DFT results

We ran r²SCAN on CoNiSe4 (P21/c) and found that its average Bader volume of Ni is 11.5 Å³, its average Bader volume of Co is 11.1 Å³ and its average Bader volume of Se is 20.8 Å³.